Computed values

crystal & symmetry & case & theory & surface energy [J/m²] \\
\hline
SrCuAl$_3$(001) slab & I4mm & - & DFT (r2SCAN) & 1.16 \\
RbSc$_{21}$Se$_{30}$(001) slab & C2/m & - & DFT (r2SCAN) & 0.08 \\
MgMnTa$_4$O$_{12}$(201) slab & Cmmm & - & DFT (r2SCAN) & 1.20 \\
Y3C2 & C2/m & (20-1) surface & DFT (r2SCAN) & 0.95 \\
Ta$_4$Ir$_2$N(311) slab & Fd-3m & - & DFT (r2SCAN) & 2.71 \\
Hf$_4$ReZn$_3$(110) slab & Pmmm & - & DFT (PBEsol) & 2.20 \\
Ni$_2$PtN(010) slab & Cmcm & spin polarization neglected & DFT (PBEsol) & 1.21 \\
Ag2Zr(SeO3)2F2 & Cmce & (021) surface & DFT (r2SCAN) & 0.32 \\
SrLaAlTiO$_6$(100) slab & P4bm & - & DFT (r2SCAN) & 1.36 \\
alpha-lanthanum(0001) slab & - & - & DFT (r2SCAN) & 0.74 \\
TaCuAg₂Te₄ & P-42m & (001) slab & DFT (r2SCAN) & 0.35 \\
ZrCu$_2$Zn(221) slab & Fm-3m & - & DFT (r2SCAN) & 1.99 \\
YHf2ZrN4 & P63/mmc & (10-12) surface & DFT (r2SCAN) & 2.02 \\
cubic Laves phase YCo$_2$(331) slab & - & - & DFT (r2SCAN) & 1.52 \\
Zr6Ni16Ge7 & Fm-3m & (331) surface, no spin & DFT (r2SCAN) & 2.13 \\
Li2SrSiO4 & P3121 & (0001) surface & DFT (r2SCAN) & 1.19 \\